Computed values

Formula & Symmetry & System & Functional & Remark & Result \\
\hline
gaseous In(acac)3 & - & name: tris(acetylacetonato)indium & B2GP-PLYP-D3(BJ)//ωB97X-D3(BJ) & not checked against measurements & ionization energy without geometry relaxation 8.30 eV; adiabatic ionization energy (AIE) 7.61 eV; EA_adiab 0.09 eV; vertical electron detachment energy of the anion 0.57 eV \\
Ruddlesden-Popper Sr2TiO4 with 1 Zr for Ti in 4 formula units & - & stress-free, space group P4/m & r2SCAN+rVV10 & not checked against measurements & ECoN(Zr) 5.9; greatest distance of any Zr atom from its ideal site 0.00 Å; mean bond distance around Ti 1.957 Å; shortest Ti–X bond (X = any bonded atom) 1.919 Å; ECoN(Ti) 6; greatest distance of any Ti atom from its ideal site 0.00 Å \\
gas-phase ion-pair formation e⁻ + TiCl(OMe)3 → TiCl(OMe)2⁺ + OCH3⁻ + e⁻ & - & - & ωB97M-V//ωB97X-D3(BJ) & not checked against measurements & 0 K thermochemical limit for the reaction 9.86 eV \\
a free-standing (001) film of 10 cation layers cut from rutile (P42/mnm) SnO2 & - & bare & r2SCAN+rVV10 & not checked against measurements & average nearest-neighbour bond length in cation plane 1 counted inwards from the surface (mean of upper and lower faces) 1.976 Å; average nearest-neighbour bond length in cation plane 2 counted inwards from the surface (mean of upper and lower faces) 2.087 Å; average nearest-neighbour bond length in cation plane 3 counted inwards from the surface (mean of upper and lower faces) 2.059 Å; average nearest-neighbour bond length in cation plane 4 counted inwards from the surface (mean of upper and lower faces) 2.065 Å; average nearest-neighbour bond length in cation plane 5 counted inwards from the surface (mean of upper and lower faces) 2.060 Å \\
Si(NH₂)₃-NHSiH₃ (silicon nitride cluster model) + OH⁻ in water at the first intermediate of Si-N cleavage & - & 3 further explicit waters, etchant at 1 mol/L, associative path; at this point: adduct & ωB97M-V/SMD//B3LYP-D4 & - & Wiberg bond order between the central Si and the leaving N 0.70; IAO partial charge of the central Si 1.70 e; IAO atomic charge on the departing N atom -1.18 e; Wiberg index of the Si–O bond just formed 0.50 \\
single molybdenum adatom at an A-type step, with its square microfacet, on Co(0001) & - & - & transition-state theory on RPBE & the same calculation in r2SCAN+rVV10 missed its lab check on barriers; a lower route may have been missed; functionals disagree on its spin & step-down hop rate per path at 25 °C 1.1 s⁻¹; step-down hop rate per path at 100 °C 390 s⁻¹; step-down hop rate per path at 250 °C 300000 s⁻¹; step-down hop rate per path at 400 °C 1.2e+07 s⁻¹ \\
zinc-blende GaAs & F-43m & interstitial Li & r2SCAN with HSE06 band edges & a lower state may be missing & max. stable charge state q 1 e; lowest value of q among the stable charge states 0.00 e \\
Cu₂La & P6/mmm & - & r2SCAN + Boltzmann transport & this method missed its lab check & phonon-limited electrical resistivity along a at 673 K 39.1 uOhm cm; c-axis phonon-limited resistivity at 673 K 65.0 uOhm cm; orientationally averaged phonon-limited resistivity at 673 K 45.0 uOhm cm \\